Computed values

| formula | symmetry | case | theory | remark | result |
|---|---|---|---|---|---|
| Li$_4$Ni$_3$Pd$_3$Nb$_2$O$_{16}$ | P1, triclinic | - | r2SCAN+U | - | largest atomic moment 1.68 μB; magnetisation 0.00 T; lead of parallel spins over the best other order -1 meV per magnetic atom |
| NiGaTe$_2$ | R$\bar{3}$m, rhombohedral | - | r2SCAN+rVV10 | - | magnetic moment 0.00 μB/atom |
| cryolite-type Na3CuF6 | P21/c | - | r2SCAN | - | density 3.43 g/cm³; energy above competing phases -60 meV/atom; cohesive energy 3.77 eV/atom |
| CuInSn2SiN4 | Pc | - | r2SCAN+rVV10 | - | magnetic moment 0.00 μB/atom |
| divanadium pentoxide | Cc, monoclinic | (010)-oriented surface | r2SCAN | perhaps lowered by a distortion | surface energy 0.56 J/m2 |
| Ti$_4$Mn$_6$AlGe | P$\bar{3}$m1, trigonal | - | r2SCAN | - | volume 14.3 Å³/atom |
| scandium(III) fluoride | Pnma, orthorhombic | - | r2SCAN | - | magnetic moment 0.00 μB/atom |
| Co2O3 | R-3c | (01-12) surface, no spin | r2SCAN | - | ionization potential 5.61 eV |
| Sc$_3$AlN$_4$ | Pmn2$_1$, orthorhombic | - | r2SCAN | - | volume 11.0 Å³/atom |
| Hf$_4$Os$_3$Au | Im$\bar{3}$m, cubic | (321)-oriented surface | r2SCAN | - | surface energy 2.28 J/m2 |
| Mg$_3$Co$_4$Ge$_3$ | P4/nmm, tetragonal | - | r2SCAN | - | volume 14.8 Å³/atom |
| Ti5Mn4Al | P4/mmm | - | PBEsol | - | shear modulus 63 GPa; Young's modulus 169 GPa |